crystal & symmetry & case & functional & volume per atom [Å³ per atom] \\
\hline
Al3 Co1 Ta2 & R-3m & at 10 GPa & BEEF-vdW & 14.1 \\
Al1 Ga2 N1 P2 & Imm2 & - & PET-OMAD-S+D3(BJ) (machine-learned potential) & 16.2 \\
CaPtSiGe2 & I4mm & -1.2% biaxial strain in the (110) plane & HSE06 & 18.8 \\
Ru2 Ta1 W3 & Cmmm & - & r2SCAN & 15.5 \\
Ge3 Mo2 Si1 & Amm2 & - & r2SCAN & 14.6 \\
TiPtRhZn & I-4m2 & - & MACE-MPA-0 (machine-learned potential) & 14.7 \\
Al1 Au1 Ni2 & P4/mmm & - & LDA & 12.3 \\
Al1 Ga1 Sb2 & P2$_1$/m & - & r2SCAN & 29.6 \\